Calculated properties

Crystal & Space group & Functional & Cell volume per atom [A^3/atom] \\
\hline
ordered Si$_{0.5}$Sn$_{0.5}$ & Pmma & SCAN & 26.7 \\
TiP & P6$_3$/mmc & LDA & 15.0 \\